Formula	Theory	Remark	Result
the reaction MoO(CH3)Cl2* → MoOCl2* + CH3* on Mo(110)	harmonic transition-state theory on RPBE//rev-vdW-DF2	the barrier may be far too high, as the path may not begin at the reactant's lowest pose; further bonds break past the saddle	log10(k_rev/s⁻¹) at 300 °C, per site at unit coverages 4.1
decomposition of adsorbed SiF₃CH₃ to adsorbed CH₃ and adsorbed SiF₃ on the Ru(0001) surface	harmonic transition-state theory on RPBE//rev-vdW-DF2	-	log10(k_rev/s⁻¹) at 300 °C, per site at unit coverages -1.5; log10 of the reactive sticking coefficient at 300 °C -18.1